Simulation summary

Compound & System & Theory & Average distance between the defect C atom and 2 neighboring N atoms [Å] \\
\hline
h-BN & complex formed by aluminum incorporated on the boron sublattice and carbon incorporated on the boron sublattice, q=0, site symmetry C1, expt. lattice & PBEsol & 1.375 \\